r²SCAN predicts that Zr3In2Al (P4/mmm) has a mean atomic volume of 21.0 Å3/atom.

r²SCAN+U predicts that the manganese chromium oxide MnCr2O8 (No. 58) has a mean atomic volume of 13.4 Å3/atom.

HSE06 predicts that the magnesium mercury selenide MgHg2Se3 (No. 44) has a mean atomic volume of 28.4 Å3/atom.

r²SCAN gives the yttrium iridium oxide Y6IrO12 (No. 148) a mean atomic volume of 13.5 Å3/atom.

r²SCAN+rVV10 gives the rubidium tin telluride RbSnTe2 (No. 140) a mean atomic volume of 36.1 Å3/atom.

r²SCAN predicts that the technetium silicide Tc2Si (No. 62) has a mean atomic volume of 13.5 Å3/atom.

r²SCAN predicts that the palladium gold oxide PdAuO2 (No. 12) has a mean atomic volume of 13.9 Å3/atom.

r²SCAN+rVV10 predicts that titanium arsenide (No. 194) has a mean atomic volume of 17.1 Å3/atom.